First-principles data

formula & symmetry & theory & remark & result \\
\hline
YGdO2 & P6_3/mmc, No. 194 & DFT (r2SCAN) & with most of the surface rearranged & elongation of the crystal's equilibrium form 1.43; flatness of the Wulff construction 1; weighted surface energy of the Wulff shape 0.902 J m⁻²; ΔEf (5 nm particle) -2.963 eV/atom; Wulff crystal sphericity 0.93 \\
Al5Cu5Sm2 & Pmmm, No. 47 & DFT (r2SCAN) & - & elongation of the crystal's equilibrium form 1.15; flatness of the Wulff construction 1.024; weighted surface energy of the Wulff shape 1.57 J m⁻²; ΔEf (5 nm particle) -0.283 eV/atom; Wulff crystal sphericity 0.96 \\
BaNi2Si2 & Cmcm & DFT (r2SCAN) & - & elongation of the crystal's equilibrium form 1.16; flatness of the Wulff construction 1.38; fractional area of the dominant set of symmetry-equivalent faces on the Wulff polyhedron 37.1 %; weighted surface energy of the Wulff shape 1.10 J m⁻²; ΔEf (5 nm particle) -0.417 eV/atom; Wulff crystal sphericity 0.91 \\
AlCd2AgSe4 & I-42m, No. 121 & r2SCAN+rVV10 & - & elongation of the crystal's equilibrium form 1.02; flatness of the Wulff construction 1; fractional area of the dominant set of symmetry-equivalent faces on the Wulff polyhedron 35 %; weighted surface energy of the Wulff shape 0.52 J m⁻²; ΔEf (5 nm particle) -0.612 eV/atom; Wulff crystal sphericity 0.94 \\
Th4Y & Immm, No. 71 & DFT (r2SCAN) & - & elongation of the crystal's equilibrium form 1.01; flatness of the Wulff construction 1.014; weighted surface energy of the Wulff shape 1.09 J m⁻²; ΔEf (5 nm particle) 0.321 eV/atom; Wulff crystal sphericity 0.93 \\
InZn2Ti & P4/mmm, No. 123 & r2SCAN+rVV10 & - & elongation of the crystal's equilibrium form 1; flatness of the Wulff construction 1.03; fractional area of the dominant set of symmetry-equivalent faces on the Wulff polyhedron 36 %; weighted surface energy of the Wulff shape 1.719 J m⁻²; ΔEf (5 nm particle) -0.020 eV/atom; Wulff crystal sphericity 0.96 \\
CrHfSi & Pnma, No. 62 & DFT (r2SCAN) & - & elongation of the crystal's equilibrium form 1.02; flatness of the Wulff construction 1.01; fractional area of the dominant set of symmetry-equivalent faces on the Wulff polyhedron 27 %; weighted surface energy of the Wulff shape 2.15 J m⁻²; ΔEf (5 nm particle) -0.330 eV/atom; Wulff crystal sphericity 0.95 \\
Ni2GdP2 & I4/mmm, No. 139 & DFT (r2SCAN) & - & elongation of the crystal's equilibrium form 1; flatness of the Wulff construction 1.43; fractional area of the dominant set of symmetry-equivalent faces on the Wulff polyhedron 66 %; weighted surface energy of the Wulff shape 1.17 J m⁻²; ΔEf (5 nm particle) -0.931 eV/atom; Wulff crystal sphericity 0.90 \\
Ti6ZnN4 & Cmcm, No. 63 & r2SCAN+rVV10 & - & elongation of the crystal's equilibrium form 1.1; flatness of the Wulff construction 1.059; fractional area of the dominant set of symmetry-equivalent faces on the Wulff polyhedron 50 %; weighted surface energy of the Wulff shape 2.21 J m⁻²; ΔEf (5 nm particle) -1.376 eV/atom; Wulff crystal sphericity 0.87 \\
NbRuO4 & I4_1md, No. 109 & DFT (r2SCAN) & - & elongation of the crystal's equilibrium form 1.31; flatness of the Wulff construction 1; fractional area of the dominant set of symmetry-equivalent faces on the Wulff polyhedron 54 %; weighted surface energy of the Wulff shape 1.26 J m⁻²; ΔEf (5 nm particle) -1.996 eV/atom; Wulff crystal sphericity 0.89 \\
Zn6Ba5 & Cmmm, No. 65 & r2SCAN+rVV10 & - & elongation of the crystal's equilibrium form 1.05; flatness of the Wulff construction 1.33; fractional area of the dominant set of symmetry-equivalent faces on the Wulff polyhedron 37 %; weighted surface energy of the Wulff shape 0.54 J m⁻²; ΔEf (5 nm particle) -0.018 eV/atom; Wulff crystal sphericity 0.91 \\
rock-salt HfN & - & r2SCAN+rVV10 & - & elongation of the crystal's equilibrium form 1; flatness of the Wulff construction 1; fractional area of the dominant set of symmetry-equivalent faces on the Wulff polyhedron 61 %; weighted surface energy of the Wulff shape 2.132 J m⁻²; ΔEf (5 nm particle) -1.763 eV/atom; Wulff crystal sphericity 0.89 \\
Cs2NiO2 & I4/mmm & r2SCAN+U & - & elongation of the crystal's equilibrium form 1.002; flatness of the Wulff construction 1; fractional area of the dominant set of symmetry-equivalent faces on the Wulff polyhedron 62 %; weighted surface energy of the Wulff shape 0.17 J m⁻²; ΔEf (5 nm particle) -1.215 eV/atom \\
RbPr2Te3 & P-3m1 & r2SCAN+rVV10 & - & elongation of the crystal's equilibrium form 1; flatness of the Wulff construction 1.12; fractional area of the dominant set of symmetry-equivalent faces on the Wulff polyhedron 74 %; weighted surface energy of the Wulff shape 0.45 J m⁻²; ΔEf (5 nm particle) -1.535 eV/atom; Wulff crystal sphericity 0.85 \\
InBiTe2 & R3m, No. 160 & r2SCAN+rVV10 & - & elongation of the crystal's equilibrium form 1; flatness of the Wulff construction 1.27; fractional area of the dominant set of symmetry-equivalent faces on the Wulff polyhedron 30 %; weighted surface energy of the Wulff shape 0.356 J m⁻²; ΔEf (5 nm particle) -0.147 eV/atom; Wulff crystal sphericity 0.94 \\
NbGeSb & P4/nmm, No. 129 & r2SCAN+rVV10 & - & elongation of the crystal's equilibrium form 1; flatness of the Wulff construction 1.301; fractional area of the dominant set of symmetry-equivalent faces on the Wulff polyhedron 24 %; weighted surface energy of the Wulff shape 1.54 J m⁻²; ΔEf (5 nm particle) -0.175 eV/atom; Wulff crystal sphericity 0.94 \\
Bi4Ba3Li4 & Immm, No. 71 & DFT (r2SCAN) & - & elongation of the crystal's equilibrium form 1.03; flatness of the Wulff construction 1.109; fractional area of the dominant set of symmetry-equivalent faces on the Wulff polyhedron 32 %; weighted surface energy of the Wulff shape 0.53 J m⁻²; ΔEf (5 nm particle) -0.820 eV/atom; Wulff crystal sphericity 0.95 \\
Sn3Pt2Ca2 & Cmcm, No. 63 & r2SCAN+rVV10 & - & elongation of the crystal's equilibrium form 1.05; flatness of the Wulff construction 1.003; fractional area of the dominant set of symmetry-equivalent faces on the Wulff polyhedron 20 %; weighted surface energy of the Wulff shape 0.90 J m⁻²; ΔEf (5 nm particle) -0.566 eV/atom; Wulff crystal sphericity 0.95 \\
Sn2Ag3La & C2/m, No. 12 & r2SCAN+rVV10 & - & elongation of the crystal's equilibrium form 1.03; flatness of the Wulff construction 1.16; fractional area of the dominant set of symmetry-equivalent faces on the Wulff polyhedron 15 %; weighted surface energy of the Wulff shape 1.005 J m⁻²; ΔEf (5 nm particle) -0.194 eV/atom; Wulff crystal sphericity 0.94 \\
V4Mg2O9 & C2/c, No. 15 & DFT (r2SCAN) & - & elongation of the crystal's equilibrium form 1.01; flatness of the Wulff construction 1.04; weighted surface energy of the Wulff shape 1.275 J m⁻²; ΔEf (5 nm particle) -2.640 eV/atom; Wulff crystal sphericity 0.94 \\
Bi2La5O12 & C2/m, No. 12 & DFT (r2SCAN) & - & elongation of the crystal's equilibrium form 1.25; flatness of the Wulff construction 1.181; fractional area of the dominant set of symmetry-equivalent faces on the Wulff polyhedron 22 %; weighted surface energy of the Wulff shape 0.61 J m⁻²; ΔEf (5 nm particle) -2.711 eV/atom; Wulff crystal sphericity 0.92 \\
Hg2CdTe2Se & Cmc21 & r2SCAN+rVV10 & - & elongation of the crystal's equilibrium form 1.49; flatness of the Wulff construction 1.14; fractional area of the dominant set of symmetry-equivalent faces on the Wulff polyhedron 40 %; weighted surface energy of the Wulff shape 0.295 J m⁻²; ΔEf (5 nm particle) -0.233 eV/atom; Wulff crystal sphericity 0.90 \\
åkermanite (MgCa2Si2O7) & - & DFT (r2SCAN) & - & elongation of the crystal's equilibrium form 1; flatness of the Wulff construction 1.42; fractional area of the dominant set of symmetry-equivalent faces on the Wulff polyhedron 45 %; weighted surface energy of the Wulff shape 1.136 J m⁻²; ΔEf (5 nm particle) -3.105 eV/atom; Wulff crystal sphericity 0.94 \\
SnCo2Dy6 & Immm, No. 71 & r2SCAN+rVV10 & - & elongation of the crystal's equilibrium form 1.06; flatness of the Wulff construction 1.066; fractional area of the dominant set of symmetry-equivalent faces on the Wulff polyhedron 15 %; weighted surface energy of the Wulff shape 1.33 J m⁻²; Wulff crystal sphericity 0.97 \\
Hf2Sc3Si4 & P4_12_12, No. 92 & DFT (r2SCAN) & - & elongation of the crystal's equilibrium form 1.01; flatness of the Wulff construction 1; fractional area of the dominant set of symmetry-equivalent faces on the Wulff polyhedron 25 %; weighted surface energy of the Wulff shape 1.70 J m⁻²; ΔEf (5 nm particle) -0.582 eV/atom; Wulff crystal sphericity 0.96 \\
inverse spinel SnZn2O4 & Imma, No. 74 & DFT (r2SCAN) & - & elongation of the crystal's equilibrium form 1.05; flatness of the Wulff construction 1.24; fractional area of the dominant set of symmetry-equivalent faces on the Wulff polyhedron 25 %; weighted surface energy of the Wulff shape 1.29 J m⁻²; ΔEf (5 nm particle) -1.598 eV/atom; Wulff crystal sphericity 0.942 \\
MnAu2 & I4/mmm & DFT (r2SCAN) & - & elongation of the crystal's equilibrium form 1.14; flatness of the Wulff construction 1; fractional area of the dominant set of symmetry-equivalent faces on the Wulff polyhedron 26 %; weighted surface energy of the Wulff shape 1.19 J m⁻²; ΔEf (5 nm particle) -0.143 eV/atom; Wulff crystal sphericity 0.95 \\
Pd3Se8 & R-3, No. 148 & DFT (r2SCAN) & - & elongation of the crystal's equilibrium form 1; flatness of the Wulff construction 1.023; fractional area of the dominant set of symmetry-equivalent faces on the Wulff polyhedron 91 %; weighted surface energy of the Wulff shape 0.28 J m⁻²; ΔEf (5 nm particle) -0.179 eV/atom; Wulff crystal sphericity 0.84 \\
ordered Sn0.75Ge0.25 & P-4m2, No. 115 & DFT (r2SCAN) & - & elongation of the crystal's equilibrium form 1.01; flatness of the Wulff construction 1; fractional area of the dominant set of symmetry-equivalent faces on the Wulff polyhedron 24 %; weighted surface energy of the Wulff shape 0.71 J m⁻²; ΔEf (5 nm particle) 0.215 eV/atom; Wulff crystal sphericity 0.97 \\
SrCa2O3 & P-3m1 & DFT (r2SCAN) & - & elongation of the crystal's equilibrium form 1; flatness of the Wulff construction 1; fractional area of the dominant set of symmetry-equivalent faces on the Wulff polyhedron 100 %; weighted surface energy of the Wulff shape 0.69 J m⁻²; ΔEf (5 nm particle) -3.017 eV/atom; Wulff crystal sphericity 0.81 \\
GaCu12Si3 & P4/mmm, No. 123 & DFT (r2SCAN) & - & elongation of the crystal's equilibrium form 1; flatness of the Wulff construction 1.03; weighted surface energy of the Wulff shape 1.265 J m⁻²; ΔEf (5 nm particle) 0.069 eV/atom; Wulff crystal sphericity 0.90 \\
BiPt2La2 & P4/mbm, No. 127 & DFT (r2SCAN) & - & elongation of the crystal's equilibrium form 1; flatness of the Wulff construction 1.18; fractional area of the dominant set of symmetry-equivalent faces on the Wulff polyhedron 37 %; weighted surface energy of the Wulff shape 0.832 J m⁻²; ΔEf (5 nm particle) -1.023 eV/atom; Wulff crystal sphericity 0.94 \\